DFT results

r2SCAN meta-GGA gives Pb2TeO5 (C2/c) a mass density of 8.70 g/cm³, a ΔE vs. competing phases of -29 meV atom⁻¹ and a cohesive energy of the solid of 4.02 eV atom⁻¹. In the lab, it shows a density of 8.806 g/cm³ (ottoite, calculated from X-ray cell). r2SCAN meta-GGA gives TaBSe (Cmcm) a mass density of 9.79 g/cm³, a ΔE vs. competing phases of 338 meV atom⁻¹, a cohesive energy of the solid of 6.09 eV atom⁻¹ and a density of states at the Fermi level of 0.33 per eV per atom. r2SCAN+rVV10 predicts that Cs2AgSbBr6 double perovskite (Fm-3m) has a mass density of 4.69 g/cm³, a ΔE vs. competing phases of -4 meV atom⁻¹ and a cohesive energy of the solid of 2.88 eV atom⁻¹. r2SCAN+rVV10 gives LiSn3Se4 (I4/mmm) a mass density of 5.75 g/cm³, a ΔE vs. competing phases of 29 meV atom⁻¹, a cohesive energy of the solid of 3.48 eV atom⁻¹ and a density of states at the Fermi level of 0.33 per eV per atom. r2SCAN meta-GGA predicts that Zn5Ni3 (Cmmm) has a mass density of 8.64 g/cm³, a ΔE vs. competing phases of 33 meV atom⁻¹, a cohesive energy of the solid of 2.86 eV atom⁻¹ and a density of states at the Fermi level of 0.42 per eV per atom. r2SCAN meta-GGA gives Ti3Sn2O10 (Cmm2) a mass density of 5.40 g/cm³, a ΔE vs. competing phases of 36 meV atom⁻¹ and a cohesive energy of the solid of 5.97 eV atom⁻¹. r2SCAN meta-GGA predicts that Mn3SnH (Pm-3m) has a mass density of 7.28 g/cm³, a ΔE vs. competing phases of -45 meV atom⁻¹, a cohesive energy of the solid of 3.16 eV atom⁻¹ and a density of states at the Fermi level of 0.29 per eV per atom. r2SCAN+rVV10 gives NiPdTe (P4/nmm) a mass density of 9.72 g/cm³, a ΔE vs. competing phases of 89 meV atom⁻¹, a cohesive energy of the solid of 4.10 eV atom⁻¹ and a density of states at the Fermi level of 0.71 per eV per atom. r2SCAN+rVV10 gives Y2CaSe2S2 (Pnma) a mass density of 4.19 g/cm³, a ΔE vs. competing phases of 18 meV atom⁻¹ and a cohesive energy of the solid of 5.54 eV atom⁻¹. r2SCAN+U predicts that TiNiTeO6 (P-31c) has a mass density of 5.56 g/cm³ and a ΔE vs. competing phases of 56 meV atom⁻¹. r2SCAN meta-GGA predicts that Mg2GeSiN4 (Pmn21) has a mass density of 3.83 g/cm³, a ΔE vs. competing phases of 55 meV atom⁻¹ and a cohesive energy of the solid of 4.89 eV atom⁻¹. r2SCAN+rVV10 gives Y2CaTe3 (P-3m1) a mass density of 5.58 g/cm³, a ΔE vs. competing phases of 19 meV atom⁻¹, a cohesive energy of the solid of 4.74 eV atom⁻¹ and a density of states at the Fermi level of 0.39 per eV per atom. r2SCAN+U gives YCrO3 (Pnma) a mass density of 5.73 g/cm³ and a ΔE vs. competing phases of -59 meV atom⁻¹. Measurements on YCrO3 (Pnma) find a density of 5780 kg/m³. r2SCAN meta-GGA gives SnIn5Sb3Te (P1) a mass density of 5.51 g/cm³, a ΔE vs. competing phases of 5 meV atom⁻¹ and a cohesive energy of the solid of 2.76 eV atom⁻¹. r2SCAN+rVV10 gives Ga2ZnGeN4 (Pmn21) a mass density of 6.14 g/cm³, a ΔE vs. competing phases of -2 meV atom⁻¹ and a cohesive energy of the solid of 4.43 eV atom⁻¹. r2SCAN+rVV10 gives AgSbTe2 (R-3m) a mass density of 7.24 g/cm³, a ΔE vs. competing phases of 11 meV atom⁻¹, a cohesive energy of the solid of 2.84 eV atom⁻¹ and a density of states at the Fermi level of 0.25 per eV per atom. Experimentally, AgSbTe2 (Fm-3m) has a density of 7.12 g/cm³ (X-ray density). r2SCAN meta-GGA predicts that YSiH (Cmcm) has a mass density of 4.34 g/cm³, a ΔE vs. competing phases of -41 meV atom⁻¹, a cohesive energy of the solid of 4.49 eV atom⁻¹ and a density of states at the Fermi level of 0.13 per eV per atom. r2SCAN meta-GGA predicts that Sn4Au4Sr3 (Immm) has a mass density of 8.95 g/cm³, a ΔE vs. competing phases of 76 meV atom⁻¹, a cohesive energy of the solid of 3.55 eV atom⁻¹ and a density of states at the Fermi level of 0.43 per eV per atom. r2SCAN meta-GGA predicts that Ga3Pd4Sm2 (Cmce) has a mass density of 9.44 g/cm³, a ΔE vs. competing phases of 13 meV atom⁻¹ and a density of states at the Fermi level of 0.57 per eV per atom. r2SCAN meta-GGA gives Ru7Ba2O18 (P-1) a mass density of 6.46 g/cm³, a ΔE vs. competing phases of -4 meV atom⁻¹ and a cohesive energy of the solid of 5.19 eV atom⁻¹. r2SCAN+rVV10 predicts that Pd2BaGe (Pmmn) has a mass density of 7.58 g/cm³, a ΔE vs. competing phases of 29 meV atom⁻¹, a cohesive energy of the solid of 4.50 eV atom⁻¹ and a density of states at the Fermi level of 0.40 per eV per atom. r2SCAN+U gives CrNaK2F6 (Fm-3m) a mass density of 3.17 g/cm³ and a ΔE vs. competing phases of -43 meV atom⁻¹. r2SCAN meta-GGA gives Ba3BO3P (P63/mmc) a mass density of 4.65 g/cm³, a ΔE vs. competing phases of -34 meV atom⁻¹ and a cohesive energy of the solid of 5.53 eV atom⁻¹. r2SCAN meta-GGA gives Lu5GeS5 (C2/m) a mass density of 7.50 g/cm³, a ΔE vs. competing phases of -16 meV atom⁻¹, a cohesive energy of the solid of 5.69 eV atom⁻¹ and a density of states at the Fermi level of 0.17 per eV per atom.